{"formula": "Sr2RuTaO6", "sg": "P4/mmm", "xc": "GGA-PBE", "E_form [eV/atom]": -2.46}
{"formula": "Ga2Al2N3As", "sg": "Cm", "case": "+2% biaxial strain in the (010) plane", "xc": "DFT-LDA", "density of states within about 0.2 eV of the Fermi energy [states/eV per atom]": 0.081, "strain energy [meV atom⁻¹]": 7.688, "mean in-plane stress σ∥ (positive = tensile) [GPa]": 4.758}
{"formula": "ScIn3N4", "sg": "#6", "xc": "r2SCAN meta-GGA", "direction-averaged hole mass mh (harmonic mean) [m0]": 0.377}
{"formula": "Be5S4Te", "sg": "#119", "xc": "PET-MAD-S 1.6 (machine-learned potential)", "second-order elastic constant C44 [GPa]": 72.99, "VRH Poisson's ratio": 0.237, "polycrystalline longitudinal sound velocity [km/s]": 7.172, "polycrystalline shear wave velocity [km/s]": 4.209, "Debye temperature from elastic wave velocities [K]": 552.6}